Calculated properties

r²SCAN+rVV10 predicts that the point defect As<sub>S</sub> (next to 1 Mn and 2 Ti) in titanium manganese sulfide (TiMnS<sub>4</sub>) in P2/m, no. 10 (1 in every 24 substituted) has a density of states within about 0.4 eV of the Fermi energy of 0.241 states/eV per atom, a spin polarisation near the Fermi level of 29.40 %, a total spin magnetic moment of the cell of 17.1 μB and a maximum local spin moment of 3.047 μB.
HSE06+D3(BJ) gives a sheet of YBr3 in R-3 (3 layers) a CBM effective mass of 1.13 mₑ.
PET-OMAD-S (machine-learned potential) gives the point defect Ga<sub>V</sub> in TaV<sub>2</sub> Laves phase in Fd-3m, no. 227 (1 in every 16 substituted) a substitution energy E<sub>sub</sub> of -0.49 eV.
LDA gives nickel cobalt telluride (NiCo<sub>2</sub>Te<sub>4</sub>) in I4<sub>1</sub>/amd, no. 141 a density of states within about 0.4 eV of the Fermi energy of 0.460 states/eV per atom.